{"formula": "(101)-oriented α-cristobalite SiO2 with 4.9 single surface silanol groups per square nanometer", "case": "etch step (*O)SiF3 + FNO(g) → *ONO + SiF4(g) (FNO breaking the last Si-O back bond; once the site has reacted with 2 HF), 1.63 nm² cell", "xc": "HSE06-D3(BJ)//r2SCAN+rVV10 with a ωB97M-V cluster correction", "remark": "not checked against measurements", "adsorption energy of the pre-reaction complex (negative if exothermic) [eV]": -0.42, "ΔE_rxn with reactants and products at infinite separation [eV]": 0.09, "energy change on forming the adsorbed products from the separated reactants [eV]": -0.17, "energy required to desorb the volatile reaction product [eV]": 0.26}
{"formula": "Br-terminated Ge(111) with one Br per top-layer Ge atom", "case": "etch step (*Ge)3GeBr + HF(g) → (*Ge)3GeF + HBr(g) (HF replacing Br), 1.25 nm² cell", "xc": "r2SCAN+rVV10", "remark": "not checked against measurements", "adsorption energy of the unreacted molecule (negative = exothermic) [eV]": -0.21, "ΔE (separated reactants → separated products) [eV]": 0.48, "energy of the adsorbed product state with respect to the separated reactants [eV]": 0.20, "energy of the desorbed gaseous product relative to its adsorbed state [eV]": 0.28}
{"formula": "fluorinated (0001)-oriented alpha-phase Al2O3, fluorine areal density 10.2×10¹⁴ cm⁻²", "case": "ligand transfer F* + In(CH3)3 → CH3* + InF(CH3)2, which hands CH3 to a top Al atom (originally bonded to 2 O and 2 F), 1.37 nm² cell", "xc": "r2SCAN+rVV10", "remark": "not checked against measurements; the starting site has a lower form", "adsorption energy of the unreacted molecule (negative = exothermic) [eV]": -1.40, "ΔE (separated reactants → separated products) [eV]": 0.36, "energy of the adsorbed product state with respect to the separated reactants [eV]": -1.46, "energy of the desorbed gaseous product relative to its adsorbed state [eV]": 1.82}
{"formula": "amorphous Si3N4 with surface concentrations [F] = 4.3 nm⁻² and [NH] = 4.3 nm⁻²", "case": "etch step (*N)2(*NH)SiF + HF(g) → (*N)(*NH)SiF2 + *NH (HF breaking the Si-N back bond (to *N)), at the Si that starts bonded to F at 1.59, N at 1.69, N at 1.80 and N at 1.84 Å, whose 1.80 Å bond breaks, 1.16 nm² cell", "xc": "r2SCAN+rVV10", "remark": "not checked against measurements; one patch of a glass that a learned potential made; one site of one small amorphous model; the surface is metastable, as it has a lower form", "adsorption energy of the pre-reaction complex (negative if exothermic) [eV]": -0.50, "reaction energy from separated reactants to product at the most favorable site found [eV]": -2.29}
{"formula": "H-terminated Si(111) with one H per top-layer Si atom", "case": "etch step (*Si)SiI3 + I(g) → *Si• + SiI4(g) (I• breaking the last Si-Si back bond; once the site has reacted with 2 HI), 1.15 nm² cell", "xc": "RPBE//r2SCAN+rVV10", "remark": "not checked against measurements; without the halogen atom's spin-orbit coupling", "adsorption energy of the unreacted molecule (negative = exothermic) [eV]": -0.18}